Nb2Co2InBi in I-42d, temperature: 900, bands: hse06, carriers: electrons, doping: 19
functional: r2SCAN's bands fitted to HSE06's (with spin-orbit coupling)
HSE06+SOC band gap of the bands used: 0.97 eV

PtNaSeS in C2/m, no. 12
functional: TASK
theoretical smallest vertical gap minus fundamental gap at the TASK level: 0.20 eV

Cr3Ni2N in P4132
functional: DFT (r2SCAN)
magnetic moment: 0.00 μB/atom

Cd$_{4}$Se$_{3}$S in P6$_{3}$mc, no. 186
functional: DFT (r2SCAN)
theoretical bandgap: 1.21 eV

perovskite copper selenite in Pnma, no. 62
functional: Boltzmann equation in r2SCAN+U
remark: without scattering by spins
lattice thermal conductivity anisotropy κ$_{max}$/κ$_{min}$ at room temperature (r2SCAN+U, BTE): 1.49
smallest principal value of the lattice thermal conductivity tensor at room temperature from the Boltzmann transport equation with r²SCAN+U: 4.11 W/(m·K)
average lattice thermal conductivity at room temperature (r2SCAN+U): 4.94 W/(m·K)

SnTi$_{2}$O$_{6}$ in Pbcn, no. 60
functional: DFT (r2SCAN)
incompressibility: 220 GPa

LuY2Au6 in I4/mmm
functional: DFT (r2SCAN)
enthalpy of formation: -0.91 eV/atom

AuTlTe in Pbca, no. 61
functional: DFT (r2SCAN)
atomic volume: 31.7 Å^3/atom

V$_{2}$CO in R$\bar{3}$m, no. 166
functional: DFT (r2SCAN)
modulus of elasticity in shear: 126 GPa
elastic modulus: 323 GPa

ZnLa$_{3}$N$_{2}$ in P6$_{3}$/mmc, no. 194
functional: DFT (r2SCAN)
incompressibility: 74 GPa

Sn$_{3}$InLaSe$_{5}$ in R3m, no. 160
functional: Meep, on r2SCAN with the gap of HSE06
wire-grid extinction ratio (ER) at λ = 365 nm: 39.2 dB
transmission of the wire grid at 365 nm: 64 %

Rb2AuAs in Cmcm
functional: r2SCAN+rVV10
enthalpy of formation: -0.59 eV/atom

Mg$_{3}$B$_{3}$C$_{3}$Bi in R3, no. 146
functional: DFT (r2SCAN)
atomic volume: 13.9 Å^3/atom

Sn$_{5}$AlNa in P1, no. 1, temperature: 900, bands: hse06, carriers: electrons, doping: 19
functional: AMSET without the carriers' screening of phonons (r2SCAN's bands fitted to HSE06's, with spin-orbit coupling)
relative contribution of polar optical phonons to electron scattering in the pure crystal at 900 K: 85 %
1/τ$_{POP}$ (electrons, pure crystal, 900 K): 24.0 per ps
n-type electrical conductivity from AMSET at a carrier density of 10¹⁹ cm⁻³ and T = 900 K: 470 S/cm
Seebeck coefficient calculated with AMSET at 900 K and an electron concentration of 10¹⁹ cm⁻³: -244 μV/K

TbTlSe$_{2}$ in R$\bar{3}$m, no. 166
functional: r2SCAN+rVV10
remark: 4f moments left out
magnetic moment: 0.00 μB/atom

Sr7Pb2Be6Ti8O31 in P2
functional: DFT (r2SCAN)
mass per unit volume: 5.39 g/cm³
energy relative to the most stable decomposition products: 38 meV atom⁻¹
E$_{coh}$: 6.23 eV/atom
density of states at the Fermi level: 0.00 per eV per atom

Sc$_{14}$LiNa$_{6}$As$_{7}$S$_{14}$ in P$\bar{3}$, no. 147
functional: G₀W₀@r2SCAN, with spin-orbit coupling where it matters, averaged at 300 K, over all directions
average electron effective mass (G0W0): 0.42 m₀

MgZnS2 in Pmn21
functional: ensemble Monte Carlo (on r2SCAN's valleys corrected by HSE06)
electron drift velocity reduction from E$_{peak}$ to 2E_peak: 21 %
electron v$_{d}$,max: 1.86 10⁷ cm/s
field strength at which the electron drift velocity rises to 90% of its maximum: 92 kV/cm
MC-simulated electron mobility μ$_{n}$ along the applied field: 330 cm²/(V s)
threshold field E$_{th}$ for peak electron velocity: 130 kV/cm
average energy per electron in an electric field of 100 kV/cm: 0.192 eV

InZn$_{2}$LiTe$_{4}$ in Cmcm, no. 63
functional: DFT (r2SCAN)
atomic volume: 32.4 Å^3/atom

Pr2ReC2 in Pnma
functional: DFT (r2SCAN)
remark: 4f moments left out
magnetic moment: 0.00 μB/atom

cesium tantalate in R$\bar{3}$, no. 148
functional: hybrid DFT (HSE06)
enthalpy of formation: -2.66 eV/atom

Lu2TeS2 in Immm, temperature: 300
functional: Boltzmann equation in r2SCAN+rVV10
BTE-calculated mean phonon thermal conductivity κ$_{ph}$ at room temperature using the r²SCAN functional: 4.70 W/(m·K)
minimum over directions of the lattice thermal conductivity κ$_{l}$ at room temperature from r2SCAN Boltzmann transport: 3.28 W/(m·K)
lattice thermal conductivity anisotropy ratio κ$_{max}$/κ$_{min}$ at room temperature (BTE, r2SCAN): 1.74
mean relative phonon linewidth at room temperature (dispersion-corrected r2SCAN): 4.1 %
coherence fraction κ$_{C}$/(κ$_{P}$ + κ$_{C}$) at room temperature from r2SCAN BTE calculations: 1.66 %

Ti$_{3}$Gd$_{4}$O$_{12}$ in P$\bar{1}$, no. 2
functional: DFT (r2SCAN)
enthalpy of formation: -3.59 eV/atom

mitrofanovite Pt$_{3}$Te$_{4}$
functional: Ziman's formula (on r2SCAN's electron-phonon coupling, with PBEsol's spin-orbit correction)
phonon-limited TCR at room temperature (r2SCAN, including any SOC correction): 0.348 % per K

SnHf$_{4}$Pt$_{5}$S$_{20}$ in C2/m, no. 12
functional: r2SCAN+rVV10
enthalpy of formation: -0.97 eV/atom

InSiTe$_{3}$ in R$\bar{3}$, no. 148, temperature: 600, bands: hse06, carriers: electrons, doping: 19
functional: strained cells' levels (r2SCAN, without spin-orbit coupling)
CBM deformation potential E$_{def}$: 1.2 eV

VMg$_{3}$S$_{4}$(11$\bar{2}$0) surface in P6$_{3}$/mmc, no. 194
functional: r2SCAN+rVV10
specific surface energy: 1.27 J/m2

nitric acid monohydrate in R3, no. 146
functional: r2SCAN+rVV10
magnetic moment: 0.00 μB/atom

chalcopyrite magnesium silicon nitride
functional: DFT (r2SCAN)
magnetic moment: 0.00 μB/atom

HgBe4Te5 in P21
functional: HSEsol
theoretical smallest direct gap: 2.61 eV
mass per unit volume: 6.09 g/cm³

Cu2TaNbO6 in C2/m
functional: r2SCAN+U
incompressibility: 60 GPa

GaP in Pnnm, temperature: 300, bands: hse06, carriers: holes, doping: 19
functional: strained cells' levels (r2SCAN, without spin-orbit coupling)
hole deformation potential Ξ$_{h}$: 2.2 eV